Computed values

At the HSE level, Cl on the O site (next to 3 Lu) in La₂LuScO₆ in P6̄m2 (site fraction 1/24) shows a cell parameter a of 3.852 Å, a unit-cell parameter c of 12.39 Å, a ⟨d⟩ from the doped site to its 3 NNs of 2.565 Å and a relative variation of the volume per atom of 2.205 %.